{"compound": "ordered PbS₀.₅Te₀.₅", "space_group": "R3m", "system": "R3m-ordered, unlike-pair fraction 38%", "method": "r2SCAN meta-GGA", "energy measured from that of the R-3m ordering with an unlike-pair fraction of 25% [meV per atom]": -0.371}
{"compound": "PtSSe", "space_group": "R3m", "system": "R3m order with 12% unlike pairs", "method": "r2SCAN+D3(BJ)", "energy measured from that of the R-3m ordering with an unlike-pair fraction of 25% [meV per atom]": 2.276}